## AlLaSeS in Pm, under biaxial strain of +1.6% in the (001) plane, other dimensions fixed
HSE results
remark: without LO-TO splitting
ω_max(Γ): 323 cm⁻¹

## PdCoTi2La in I4mm
r²SCAN results
remark: without LO-TO splitting
ω_max(Γ): 269 cm⁻¹

## CaPbF4 in P4/mmm
GGA-PBEsol results
remark: without LO-TO splitting
ω_max(Γ): 362 cm⁻¹

## Cu2Ti in P6/mmm, at the lattice parameters of TiAg2
GGA-PBEsol results
remark: without LO-TO splitting
ω_max(Γ): 129 cm⁻¹

## AgPdRhHf in Pmmm
PET-MAD-S 1.6 (machine-learned potential) results
remark: without LO-TO splitting
ω_max(Γ): 206 cm⁻¹

## Li2GeMoN4 in I-4, (001) plane strained biaxially by +1%
PET-OMAD-S (machine-learned potential) results
remark: without LO-TO splitting
ω_max(Γ): 904 cm⁻¹

## Al4GaN5 in I4/m, [001] axis strained uniaxially by +1.5%
GGA-PBEsol results
remark: without LO-TO splitting
ω_max(Γ): 692 cm⁻¹

## Sc2CdO4 in P-42m, at the lattice parameters of CdGa2O4
GGA-PBEsol results
remark: without LO-TO splitting
ω_max(Γ): 688 cm⁻¹

## Ir3Zn in Pmmm
HISS results
remark: without LO-TO splitting
ω_max(Γ): 215 cm⁻¹

## SnCu2SeTe2 in Cmc21
r²SCAN results
remark: without LO-TO splitting
ω_max(Γ): 192 cm⁻¹

## ZrCdIn2 in P4/mmm
r²SCAN results
remark: without LO-TO splitting
ω_max(Γ): 185 cm⁻¹

## ZnBeTe2 in R3m, (0001) plane strained biaxially by +4.5%
GGA-PBEsol results
remark: without LO-TO splitting
ω_max(Γ): 461 cm⁻¹

## Ag2ZrCl6 in R-3, +2% biaxial strain in the (0001) plane
rVV10 results
remark: without LO-TO splitting
ω_max(Γ): 310 cm⁻¹

## Pt6CdAg3 in Pm, +2.25% biaxial strain in the (010) plane
GGA-PBEsol results
remark: without LO-TO splitting
ω_max(Γ): 196 cm⁻¹

## MoTiGeC3 in P3m1, (0001) plane strained biaxially by +0.8%
r²SCAN results
remark: without LO-TO splitting
ω_max(Γ): 748 cm⁻¹

## Co2ZrCa in P4/mmm, at the lattice parameters of CaZrIr2
GGA-PBEsol results
remark: without LO-TO splitting
ω_max(Γ): 209 cm⁻¹